Relaxed structures from a DFT study of Ni(CH3CH(CH3)NC(CH3)NC(CH3)CH3)(iPr-amd) adsorbed on Al-terminated Ni2Al3(10-11)

They can include metastable forms and reference structures, such as a clean host or a free molecule. Learned potentials proposed many of the starting structures, and made any amorphous part.

A slab (Al96C16H33N4Ni49), relaxed in rev-vdW-DF2 with the first 80 atoms held:
198
Lattice="14.4624 0 0 -5.5086 13.3723 0 0 0 27.5" pbc="T T F"
Al 3.022 0.398 6
Al 11.372 2.069 6
Al 5.26 3.741 6
Al -0.852 5.412 6
Al 7.498 7.084 6
Al 1.386 8.755 6
Al 9.737 10.427 6
Al 3.625 12.099 6
Al 5.679 1.039 6.107
Al 8.526 1.554 6.054
Al -0.432 2.711 6.107
Al 2.414 3.226 6.054
Al 7.918 4.382 6.107
Al 10.764 4.897 6.054
Al 1.806 6.054 6.107
Al 4.652 6.569 6.054
Al 10.156 7.725 6.107
Al -1.46 8.24 6.054
Al 4.044 9.397 6.107
Al 6.891 9.912 6.054
Al -2.068 11.068 6.107
Al 0.779 11.583 6.054
Al 6.283 12.74 6.107
Al -5.333 13.255 6.054
Ni 1.365 1.507 7.418
Ni 9.716 3.178 7.418
Ni 3.604 4.85 7.418
Ni -2.508 6.521 7.418
Ni 5.842 8.193 7.418
Ni -0.27 9.864 7.418
Ni 8.081 11.536 7.418
Ni 1.969 13.207 7.418
Ni 10.133 0.478 7.528
Ni 4.022 2.149 7.528
Ni 12.372 3.821 7.528
Ni 6.26 5.492 7.528
Ni 0.148 7.164 7.528
Ni 8.498 8.835 7.528
Ni 2.386 10.507 7.528
Ni -3.725 12.178 7.528
Al 5.819 0.945 8.839
Al -0.292 2.617 8.839
Al 8.058 4.288 8.839
Al 1.946 5.96 8.839
Al 10.296 7.631 8.839
Al 4.184 9.303 8.839
Al -1.928 10.974 8.839
Al 6.423 12.646 8.839
Al 2.973 0.43 8.892
Al 8.477 1.587 8.946
Al 11.324 2.102 8.892
Al 2.365 3.258 8.946
Al 5.212 3.773 8.892
Al 10.716 4.929 8.946
Al -0.9 5.445 8.892
Al 4.604 6.601 8.946
Al 7.45 7.116 8.892
Al -1.508 8.273 8.946
Al 1.338 8.788 8.892
Al 6.843 9.944 8.946
Al 9.689 10.459 8.892
Al 0.73 11.616 8.946
Al 3.577 12.131 8.892
Al -5.381 13.287 8.946
Ni 10.275 0.383 10.257
Ni 4.163 2.054 10.257
Ni 12.514 3.726 10.257
Ni 6.402 5.397 10.257
Ni 0.29 7.069 10.257
Ni 8.64 8.74 10.257
Ni 2.529 10.412 10.257
Ni -3.583 12.083 10.257
Ni 12.932 1.025 10.366
Ni 6.82 2.696 10.366
Ni 0.708 4.368 10.366
Ni 9.058 6.04 10.366
Ni 2.946 7.711 10.366
Ni -3.166 9.383 10.366
Ni 5.185 11.054 10.366
Ni -0.927 12.726 10.366
Al 10.835 4.869 11.641
Al 4.706 6.518 11.616
Al 0.845 11.522 11.639
Al -5.249 13.222 11.649
Al 5.776 0.975 11.745
Al 8.614 1.494 11.651
Al -0.291 2.619 11.688
Al 2.518 3.157 11.691
Al 5.172 3.825 11.701
Al 8.044 4.311 11.719
Al -0.966 5.461 11.743
Al -1.358 8.173 11.721
Al 4.151 9.308 11.717
Al 6.964 9.847 11.654
Al 9.634 10.511 11.713
Al -1.948 10.983 11.716
Al 6.386 12.672 11.722
Al 2.933 0.447 11.798
Al 11.292 2.143 11.784
Al 1.876 6.011 11.781
Al 7.393 7.124 11.773
Al 10.233 7.672 11.776
Al 1.308 8.824 11.803
Al 3.541 12.143 11.781
Ni 0.893 4.265 13.149
Ni 13.107 0.916 13.207
Ni 7.006 2.567 13.187
Ni 3.519 4.868 13.22
Ni -3.015 9.271 13.193
Ni 5.348 10.923 13.208
Ni 7.989 11.618 13.248
Ni -0.744 12.618 13.194
Ni 1.296 1.614 13.338
Ni 9.63 3.25 13.297
Ni 9.249 5.93 13.256
Ni -2.58 6.633 13.266
Ni 3.126 7.543 13.252
Ni 5.738 8.253 13.254
Ni -0.404 9.889 13.313
Ni 1.9 13.221 13.276
Al 5.17 3.569 14.325
Al 5.028 6.284 14.307
Al 8.768 1.383 14.443
Al -0.582 2.876 14.366
Al 7.76 4.472 14.447
Al 11.163 4.714 14.361
Al -0.685 5.643 14.373
Al 7.135 9.749 14.435
Al 9.718 10.413 14.356
Al 1.086 11.286 14.384
Al -5.012 13.076 14.41
Al 3.116 0.534 14.501
Al 11.367 2.041 14.495
Al 7.546 7.141 14.467
Al 1.231 8.497 14.48
Al 3.878 9.429 14.455
Al -2.17 11.17 14.452
Al 3.655 12.081 14.504
Al 6.23 12.771 14.487
Al 5.728 0.99 14.551
Al 2.495 3.231 14.718
Al 10.178 7.723 14.685
Al 1.956 5.884 14.774
Al -1.481 8.228 14.851
Ni 0.284 6.986 16.079
N 2.223 4.478 16.352
N -2.307 8.283 16.617
H 4.404 6.429 16.703
C 10.695 8.009 16.7
H 5.208 4.032 16.773
H 10.879 5.836 16.944
H 10.178 10.13 16.979
H 12.419 3.651 17.074
C 1.009 4.29 17.098
H 8.798 9.008 17.064
H 0.084 11.059 17.138
N 0.19 5.289 17.22
H 0.135 2.32 17.256
H 1.725 9.133 17.304
C 9.86 9.132 17.332
H 4.149 2.732 17.382
H 9.309 6.507 17.431
C 10.395 6.699 17.432
H 2.84 6.878 17.434
N -0.178 8.408 17.432
C 4.442 3.781 17.527
C 3.254 4.735 17.478
C 3.698 6.194 17.519
C -1.474 8.63 17.629
H 1.843 2.404 17.713
C 0.887 2.94 17.772
H -1.594 6.089 17.805
C 0.893 9.239 18.027
C 12.577 4.006 18.104
C -0.982 5.244 18.144
C 0.582 10.742 18.07
H 1.521 11.31 18.16
H 2.698 4.567 18.418
H 9.908 9.146 18.436
H 4.933 3.873 18.51
H 11.594 4.286 18.511
H 4.226 6.401 18.464
H 10.726 6.711 18.492
H 12.949 3.17 18.71
H 0.586 3.016 18.824
H -2.484 10.192 18.753
C -1.998 9.219 18.917
H -0.064 11.029 18.912
H 1.749 7.683 19.296
H -2.752 8.543 19.345
C 1.442 8.735 19.367
C -0.529 5.564 19.57
H 0.013 6.515 19.601
H 2.329 9.326 19.645
H -1.2 9.336 19.654
H 0.121 4.776 19.983
H -1.411 5.645 20.223
H 0.711 8.825 20.185

A slab (Al96C16H33N4Ni49), relaxed in rev-vdW-DF2 with the first 80 atoms held:
198
Lattice="14.4624 0 0 -5.5086 13.3723 0 0 0 27.5" pbc="T T F"
Al 3.022 0.398 6
Al 11.372 2.069 6
Al 5.26 3.741 6
Al -0.852 5.412 6
Al 7.498 7.084 6
Al 1.386 8.755 6
Al 9.737 10.427 6
Al 3.625 12.099 6
Al 5.679 1.039 6.108
Al 8.526 1.554 6.054
Al -0.432 2.711 6.108
Al 2.414 3.226 6.054
Al 7.918 4.382 6.108
Al 10.764 4.897 6.054
Al 1.806 6.054 6.108
Al 4.652 6.569 6.054
Al 10.156 7.725 6.108
Al -1.46 8.24 6.054
Al 4.044 9.397 6.108
Al 6.891 9.912 6.054
Al -2.068 11.068 6.108
Al 0.779 11.583 6.054
Al 6.283 12.74 6.108
Al -5.333 13.255 6.054
Ni 1.365 1.507 7.418
Ni 9.716 3.178 7.418
Ni 3.604 4.85 7.418
Ni -2.508 6.521 7.418
Ni 5.842 8.193 7.418
Ni -0.27 9.864 7.418
Ni 8.081 11.536 7.418
Ni 1.969 13.207 7.418
Ni 10.133 0.478 7.528
Ni 4.022 2.149 7.528
Ni 12.372 3.821 7.528
Ni 6.26 5.492 7.528
Ni 0.148 7.164 7.528
Ni 8.498 8.835 7.528
Ni 2.386 10.507 7.528
Ni -3.725 12.178 7.528
Al 5.819 0.945 8.839
Al -0.292 2.617 8.839
Al 8.058 4.288 8.839
Al 1.946 5.96 8.839
Al 10.296 7.631 8.839
Al 4.184 9.303 8.839
Al -1.928 10.974 8.839
Al 6.423 12.646 8.839
Al 2.973 0.43 8.892
Al 8.477 1.587 8.946
Al 11.324 2.102 8.892
Al 2.365 3.258 8.946
Al 5.212 3.773 8.892
Al 10.716 4.929 8.946
Al -0.9 5.445 8.892
Al 4.604 6.601 8.946
Al 7.45 7.116 8.892
Al -1.508 8.273 8.946
Al 1.338 8.788 8.892
Al 6.843 9.944 8.946
Al 9.689 10.459 8.892
Al 0.73 11.616 8.946
Al 3.577 12.131 8.892
Al -5.381 13.287 8.946
Ni 10.275 0.383 10.257
Ni 4.163 2.054 10.257
Ni 12.514 3.726 10.257
Ni 6.402 5.397 10.257
Ni 0.29 7.069 10.257
Ni 8.64 8.74 10.257
Ni 2.529 10.412 10.257
Ni -3.583 12.083 10.257
Ni 12.932 1.025 10.366
Ni 6.82 2.696 10.366
Ni 0.708 4.368 10.366
Ni 9.058 6.04 10.366
Ni 2.946 7.711 10.366
Ni -3.166 9.383 10.366
Ni 5.185 11.054 10.366
Ni -0.927 12.726 10.366
Al 8.6 1.502 11.628
Al 4.729 6.515 11.638
Al -5.249 13.227 11.616
Al 5.769 0.984 11.744
Al 2.495 3.158 11.713
Al 5.162 3.819 11.741
Al 8.056 4.288 11.682
Al 10.886 4.85 11.714
Al 1.934 5.95 11.703
Al 10.284 7.643 11.709
Al -1.381 8.153 11.702
Al 1.282 8.822 11.737
Al 4.15 9.322 11.72
Al 6.98 9.854 11.654
Al -1.938 10.983 11.694
Al 0.867 11.533 11.651
Al 6.413 12.663 11.707
Al 2.927 0.451 11.758
Al 11.265 2.128 11.753
Al -0.369 2.662 11.803
Al 7.41 7.14 11.771
Al 9.654 10.492 11.771
Al 3.551 12.154 11.782
Al -0.918 5.47 11.867
Ni 13.157 0.884 13.207
Ni 6.998 2.561 13.185
Ni 9.198 5.929 13.183
Ni 3.132 7.583 13.184
Ni -2.996 9.292 13.189
Ni 5.35 10.942 13.183
Ni -0.749 12.629 13.159
Ni 1.314 1.611 13.281
Ni 9.628 3.288 13.282
Ni 0.83 4.232 13.251
Ni 3.479 4.88 13.309
Ni -2.601 6.58 13.293
Ni 5.754 8.247 13.27
Ni -0.384 9.93 13.286
Ni 7.998 11.593 13.27
Ni 1.91 13.247 13.268
Al -4.911 13.022 14.31
Al 3.147 0.565 14.432
Al 8.878 1.366 14.367
Al 11.487 2.184 14.392
Al 5.159 3.575 14.39
Al 7.727 4.468 14.386
Al 1.61 6.141 14.386
Al 4.97 6.316 14.382
Al 10.123 7.754 14.449
Al 1.385 8.751 14.392
Al 7.1 9.778 14.449
Al -2.205 11.215 14.418
Al 0.989 11.421 14.448
Al 6.181 12.836 14.43
Al 7.529 7.131 14.479
Al 3.981 9.419 14.483
Al 9.714 10.372 14.472
Al 3.628 12.053 14.505
Al 5.734 1.003 14.553
Al -1.317 8.161 14.639
Al 10.779 4.914 14.744
Al -0.989 5.398 14.74
Al -0.325 2.59 14.823
Al 2.449 3.22 14.756
Ni 12.314 3.638 15.953
H 13.248 0.686 16.452
H 3.434 4.981 16.504
N -1.466 6.279 16.54
H 8.737 3.3 16.616
N 0.259 2.076 16.687
N 2.157 3.402 16.684
C -1.214 7.757 16.69
N 11.071 4.935 16.882
H 0.952 7.582 16.924
H -3.348 8.218 17.016
H -2.256 9.611 17.1
H -4.585 12.869 17.142
H 8.405 5.72 17.168
C 13.851 1.046 17.31
H 10.087 2.378 17.312
H 4.791 3.052 17.261
H 0.297 9.203 17.255
C 1.236 2.697 17.363
C 3.062 4.377 17.353
C 12.077 5.746 17.363
C 0.101 8.122 17.364
C -2.349 8.543 17.363
C 9.366 3.184 17.514
C -5.393 13.169 17.83
H 12.339 2.502 17.868
C 10.051 4.494 17.884
H 1.359 5.616 17.912
H 8.352 12.335 17.884
C 4.318 3.75 17.97
C 9.002 5.593 18.086
H 5.046 4.545 18.201
C 12.817 1.594 18.297
H 8.709 2.872 18.341
C 2.368 5.381 18.282
H 2.946 6.319 18.296
H 9.454 6.566 18.323
H 12.02 0.85 18.454
H 0.093 7.908 18.452
H -2.346 8.497 18.468
H 10.567 4.312 18.841
C -2.255 5.995 18.85
H -4.953 13.285 18.831
C 1.269 2.654 18.872
H 4.118 3.198 18.9
H 8.315 5.319 18.902
H -1.381 6.621 19.044
H 0.926 1.691 19.251
H 13.238 1.863 19.275
H 2.272 2.831 19.264
H 0.599 3.428 19.279
H 2.287 5.033 19.321
H 12.386 5.025 19.345
H 11.325 6.447 19.325

A slab (Al96C16H33N4Ni49), relaxed in rev-vdW-DF2 with the first 80 atoms held:
198
Lattice="14.4624 0 0 -5.5086 13.3723 0 0 0 27.5" pbc="T T F"
Al 3.022 0.398 6
Al 11.372 2.069 6
Al 5.26 3.741 6
Al -0.852 5.412 6
Al 7.498 7.084 6
Al 1.386 8.755 6
Al 9.737 10.427 6
Al 3.625 12.099 6
Al 5.679 1.039 6.107
Al 8.526 1.554 6.054
Al -0.432 2.711 6.107
Al 2.414 3.226 6.054
Al 7.918 4.382 6.107
Al 10.764 4.897 6.054
Al 1.806 6.054 6.107
Al 4.652 6.569 6.054
Al 10.156 7.725 6.107
Al -1.46 8.24 6.054
Al 4.044 9.397 6.107
Al 6.891 9.912 6.054
Al -2.068 11.068 6.107
Al 0.779 11.583 6.054
Al 6.283 12.74 6.107
Al -5.333 13.255 6.054
Ni 1.365 1.507 7.418
Ni 9.716 3.178 7.418
Ni 3.604 4.85 7.418
Ni -2.508 6.521 7.418
Ni 5.842 8.193 7.418
Ni -0.27 9.864 7.418
Ni 8.081 11.536 7.418
Ni 1.969 13.207 7.418
Ni 10.133 0.478 7.528
Ni 4.022 2.149 7.528
Ni 12.372 3.821 7.528
Ni 6.26 5.492 7.528
Ni 0.148 7.164 7.528
Ni 8.498 8.835 7.528
Ni 2.386 10.507 7.528
Ni -3.725 12.178 7.528
Al 5.819 0.945 8.839
Al -0.292 2.617 8.839
Al 8.058 4.288 8.839
Al 1.946 5.96 8.839
Al 10.296 7.631 8.839
Al 4.184 9.303 8.839
Al -1.928 10.974 8.839
Al 6.423 12.646 8.839
Al 2.973 0.43 8.892
Al 8.477 1.587 8.946
Al 11.324 2.102 8.892
Al 2.365 3.258 8.946
Al 5.212 3.773 8.892
Al 10.716 4.929 8.946
Al -0.9 5.445 8.892
Al 4.604 6.601 8.946
Al 7.45 7.116 8.892
Al -1.508 8.273 8.946
Al 1.338 8.788 8.892
Al 6.843 9.944 8.946
Al 9.689 10.459 8.892
Al 0.73 11.616 8.946
Al 3.577 12.131 8.892
Al -5.381 13.287 8.946
Ni 10.275 0.383 10.257
Ni 4.163 2.054 10.257
Ni 12.514 3.726 10.257
Ni 6.402 5.397 10.257
Ni 0.29 7.069 10.257
Ni 8.64 8.74 10.257
Ni 2.529 10.412 10.257
Ni -3.583 12.083 10.257
Ni 12.932 1.025 10.366
Ni 6.82 2.696 10.366
Ni 0.708 4.368 10.366
Ni 9.058 6.04 10.366
Ni 2.946 7.711 10.366
Ni -3.166 9.383 10.366
Ni 5.185 11.054 10.366
Ni -0.927 12.726 10.366
Al 10.835 4.87 11.641
Al 4.706 6.518 11.616
Al 0.845 11.522 11.639
Al -5.249 13.222 11.649
Al 5.777 0.975 11.745
Al 8.614 1.494 11.651
Al -0.291 2.619 11.688
Al 2.519 3.157 11.691
Al 5.173 3.825 11.702
Al 8.044 4.311 11.719
Al -0.966 5.461 11.743
Al -1.358 8.173 11.721
Al 4.151 9.308 11.717
Al 6.964 9.847 11.654
Al 9.634 10.511 11.712
Al -1.948 10.983 11.716
Al 6.386 12.672 11.722
Al 2.933 0.447 11.798
Al 11.292 2.143 11.784
Al 1.876 6.01 11.781
Al 7.394 7.124 11.774
Al 10.232 7.672 11.777
Al 1.308 8.824 11.803
Al 3.541 12.143 11.781
Ni 0.893 4.264 13.148
Ni 13.107 0.916 13.207
Ni 7.006 2.567 13.187
Ni 3.52 4.868 13.22
Ni -3.014 9.271 13.193
Ni 5.348 10.923 13.208
Ni 7.989 11.618 13.248
Ni -0.744 12.617 13.194
Ni 1.296 1.613 13.338
Ni 9.629 3.25 13.297
Ni 9.25 5.93 13.257
Ni -2.58 6.633 13.267
Ni 3.127 7.542 13.252
Ni 5.738 8.253 13.254
Ni -0.403 9.889 13.313
Ni 1.9 13.221 13.276
Al 5.17 3.569 14.326
Al 5.029 6.284 14.306
Al 8.768 1.382 14.443
Al -0.582 2.876 14.365
Al 7.76 4.473 14.447
Al 11.163 4.715 14.362
Al -0.685 5.643 14.372
Al 7.134 9.75 14.435
Al 9.718 10.413 14.355
Al 1.086 11.286 14.384
Al -5.012 13.076 14.41
Al 3.116 0.533 14.501
Al 11.367 2.041 14.495
Al 7.547 7.142 14.468
Al 1.232 8.497 14.479
Al 3.878 9.429 14.455
Al -2.169 11.17 14.451
Al 3.655 12.081 14.504
Al 6.23 12.771 14.487
Al 5.728 0.99 14.551
Al 2.495 3.231 14.717
Al 10.18 7.724 14.686
Al 1.956 5.883 14.773
Al -1.479 8.228 14.85
Ni 0.285 6.984 16.078
N 2.222 4.476 16.352
N -2.301 8.287 16.616
H 4.433 6.404 16.699
C 10.699 8.015 16.701
H 5.202 4.001 16.781
H 10.878 5.842 16.951
H 10.188 10.138 16.974
H 12.417 3.654 17.073
C 1.008 4.289 17.097
H 8.805 9.02 17.064
H 0.096 11.061 17.149
N 0.19 5.288 17.22
H 0.129 2.322 17.258
H 1.733 9.129 17.297
C 9.867 9.142 17.331
H 4.128 2.716 17.396
H 9.311 6.519 17.437
C 10.398 6.708 17.437
H 2.868 6.879 17.415
N -0.172 8.408 17.43
C 4.432 3.763 17.535
C 3.255 4.73 17.478
C 3.716 6.184 17.511
C -1.467 8.634 17.628
H 1.838 2.4 17.709
C 0.885 2.939 17.772
H -1.592 6.091 17.808
C 0.904 9.234 18.024
C 12.575 4.008 18.103
C -0.982 5.244 18.145
C 0.599 10.737 18.076
H 1.541 11.301 18.164
H 2.695 4.576 18.418
H 9.917 9.16 18.434
H 4.922 3.856 18.518
H 11.593 4.29 18.512
H 4.24 6.392 18.458
H 10.729 6.723 18.496
H 12.946 3.171 18.708
H 0.586 3.016 18.825
H -2.468 10.201 18.751
C -1.988 9.225 18.916
H -0.041 11.023 18.924
H 1.759 7.666 19.279
H -2.747 8.555 19.343
C 1.456 8.72 19.359
C -0.527 5.561 19.572
H 0.016 6.512 19.604
H 2.346 9.305 19.638
H -1.19 9.337 19.653
H 0.121 4.772 19.983
H -1.409 5.642 20.225
H 0.727 8.807 20.18

A slab (Al96C16H33N4Ni49), relaxed in rev-vdW-DF2 with the first 80 atoms held:
198
Lattice="14.4624 0 0 -5.5086 13.3723 0 0 0 27.5" pbc="T T F"
Al 3.022 0.398 6
Al 11.372 2.069 6
Al 5.26 3.741 6
Al -0.852 5.412 6
Al 7.498 7.084 6
Al 1.386 8.755 6
Al 9.737 10.427 6
Al 3.625 12.099 6
Al 5.679 1.039 6.108
Al 8.526 1.554 6.054
Al -0.432 2.711 6.108
Al 2.414 3.226 6.054
Al 7.918 4.382 6.108
Al 10.764 4.897 6.054
Al 1.806 6.054 6.108
Al 4.652 6.569 6.054
Al 10.156 7.725 6.108
Al -1.46 8.24 6.054
Al 4.044 9.397 6.108
Al 6.891 9.912 6.054
Al -2.068 11.068 6.108
Al 0.779 11.583 6.054
Al 6.283 12.74 6.108
Al -5.333 13.255 6.054
Ni 1.365 1.507 7.418
Ni 9.716 3.178 7.418
Ni 3.604 4.85 7.418
Ni -2.508 6.521 7.418
Ni 5.842 8.193 7.418
Ni -0.27 9.864 7.418
Ni 8.081 11.536 7.418
Ni 1.969 13.207 7.418
Ni 10.133 0.478 7.528
Ni 4.022 2.149 7.528
Ni 12.372 3.821 7.528
Ni 6.26 5.492 7.528
Ni 0.148 7.164 7.528
Ni 8.498 8.835 7.528
Ni 2.386 10.507 7.528
Ni -3.725 12.178 7.528
Al 5.819 0.945 8.839
Al -0.292 2.617 8.839
Al 8.058 4.288 8.839
Al 1.946 5.96 8.839
Al 10.296 7.631 8.839
Al 4.184 9.303 8.839
Al -1.928 10.974 8.839
Al 6.423 12.646 8.839
Al 2.973 0.43 8.892
Al 8.477 1.587 8.946
Al 11.324 2.102 8.892
Al 2.365 3.258 8.946
Al 5.212 3.773 8.892
Al 10.716 4.929 8.946
Al -0.9 5.445 8.892
Al 4.604 6.601 8.946
Al 7.45 7.116 8.892
Al -1.508 8.273 8.946
Al 1.338 8.788 8.892
Al 6.843 9.944 8.946
Al 9.689 10.459 8.892
Al 0.73 11.616 8.946
Al 3.577 12.131 8.892
Al -5.381 13.287 8.946
Ni 10.275 0.383 10.257
Ni 4.163 2.054 10.257
Ni 12.514 3.726 10.257
Ni 6.402 5.397 10.257
Ni 0.29 7.069 10.257
Ni 8.64 8.74 10.257
Ni 2.529 10.412 10.257
Ni -3.583 12.083 10.257
Ni 12.932 1.025 10.366
Ni 6.82 2.696 10.366
Ni 0.708 4.368 10.366
Ni 9.058 6.04 10.366
Ni 2.946 7.711 10.366
Ni -3.166 9.383 10.366
Ni 5.185 11.054 10.366
Ni -0.927 12.726 10.366
Al 8.605 1.498 11.626
Al 10.853 4.848 11.649
Al -1.402 8.18 11.617
Al -5.264 13.213 11.628
Al 5.775 0.969 11.72
Al -0.332 2.64 11.739
Al 2.5 3.167 11.653
Al 8.059 4.293 11.686
Al 1.939 5.983 11.721
Al 4.761 6.552 11.687
Al 1.27 8.811 11.731
Al 6.98 9.815 11.721
Al 9.642 10.518 11.748
Al -1.959 10.979 11.702
Al 0.86 11.526 11.66
Al 3.534 12.174 11.738
Al 6.427 12.638 11.671
Al 2.935 0.447 11.783
Al 11.289 2.119 11.783
Al 5.173 3.809 11.763
Al -0.924 5.467 11.755
Al 10.245 7.672 11.759
Al 4.134 9.33 11.769
Al 7.416 7.122 11.859
Ni 13.126 0.897 13.224
Ni 7.019 2.546 13.182
Ni 0.891 4.249 13.187
Ni 9.229 5.965 13.225
Ni -2.555 6.551 13.215
Ni -2.982 9.219 13.246
Ni -0.381 9.944 13.249
Ni 5.312 10.952 13.169
Ni -0.79 12.608 13.194
Ni 1.864 13.258 13.233
Ni 1.293 1.541 13.28
Ni 9.627 3.226 13.269
Ni 3.53 4.921 13.294
Ni 3.136 7.612 13.253
Ni 5.794 8.297 13.306
Ni 7.931 11.568 13.281
Al -1.069 7.993 14.328
Al -4.949 12.915 14.329
Al 6.055 12.866 14.336
Al 8.871 1.298 14.385
Al 5.277 3.689 14.448
Al 7.79 4.479 14.374
Al 10.966 4.76 14.431
Al 1.46 8.874 14.38
Al 9.526 10.134 14.375
Al -2.307 11.146 14.423
Al 3.525 11.979 14.395
Al 3.072 0.433 14.511
Al 5.653 1.058 14.496
Al 11.439 2.138 14.496
Al -0.426 2.707 14.524
Al 2.648 3.08 14.451
Al -0.863 5.326 14.453
Al 1.693 6.147 14.464
Al 4.997 6.362 14.479
Al 0.927 11.472 14.48
Al 10.346 7.611 14.688
Al 4.136 9.364 14.699
Al 7.691 7.226 14.752
Al 6.865 9.965 14.815
Ni 5.788 7.907 15.944
H 7.944 11.913 16.324
H -2.075 7.773 16.395
N 8.138 6.841 16.648
N 10.428 7.226 16.582
H 2.518 8.663 16.558
N 4.38 9.473 16.724
N 6.408 10.629 16.669
H 6.335 4.761 16.842
C 7.406 11.586 17.234
C 9.322 6.829 17.261
C -2.747 7.524 17.25
C 5.317 10.244 17.343
H 5.961 13.234 17.316
H -2.14 5.427 17.434
C 6.803 6.838 17.351
C 3.111 9.06 17.409
H 2.344 11.105 17.359
H -3.176 9.644 17.472
H 8.895 10.043 17.59
H 13.134 0.295 17.742
C 6.305 5.441 17.707
C 6.859 12.883 17.85
H 3.809 7.064 17.874
C -2.017 6.381 17.97
H -0.94 6.611 17.986
H 1.2 9.889 17.959
C 2.257 10.2 17.979
H 5.262 5.481 18.059
C -2.804 8.808 18.084
C 8.483 10.928 18.099
H 9.307 11.645 18.249
C 3.22 7.862 18.349
H 7.302 8.676 18.419
H -1.794 9.066 18.441
H 6.895 4.963 18.515
H 2.206 7.473 18.539
H 10.185 5.43 18.61
C 6.795 7.722 18.602
C 9.471 6.263 18.653
C 5.119 10.657 18.779
H 4.577 11.612 18.834
H 5.761 7.928 18.9
H 6.621 12.801 18.919
H 8.528 5.867 19.023
H -2.342 6.252 19.01
H -3.458 8.705 18.963
H 2.505 10.456 19.017
H 8.119 10.624 19.093
H 3.668 8.1 19.326
H 4.541 9.908 19.324
H 6.079 10.776 19.285
H 9.854 6.996 19.377
H 7.272 7.258 19.488
